Calculated properties

At the hybrid DFT (HSE06) level, Zn_{Ge} in rutile germanium dioxide (charge -1, spin 1/2, about D2h symmetry, nucleus: Ge with 6 O at 1.87 to 1.91 Å, 5.32 Å from the atom with the most spin, mean of 4 alike) shows a ⁷³Ge NQCC (eQV_zz/h) of 17.8 MHz, a η_EFG of 0.82 and a spin density integrated over the atom's Voronoi cell of 0.000 electrons.